KYGe2O6 in C2/c by DFT-HSE06 → theoretical electronic band gap 5.49 eV